Computed values

Formula, Symmetry, Case, Theory, Electron affinity [eV]
Ba3Sn2P4, P21/c, "(10-1) surface, ending in Sn over P, from the bulk band edges", hybrid DFT (HSE06), 2.5